monoclinic HfO2 in P21/c, interstitial H next to interstitial N, net spin 1 μB at charge +1 and 0 μB at charge 0, in a metastable form at charge 0 by HSE06 + one-dimensional multiphonon theory (remark: one charge is never the lowest (negative U); other routes probably dominate; such values missed their lab check badly, and real capture can be far faster) -> direct multiphonon capture cross-section at 300 K (electron capture at charge +1) 1e-21 cm², direct multiphonon capture cross-section at 150 K (electron capture at charge +1) 6.4e-23 cm², direct multiphonon capture cross-section at 450 K (electron capture at charge +1) 1.8e-20 cm², direct multiphonon capture coefficient at 300 K (electron capture at charge +1) 9.8e-15 cm³/s, activation energy of the capture cross-section near 300 K (electron capture at charge +1) 0.16 eV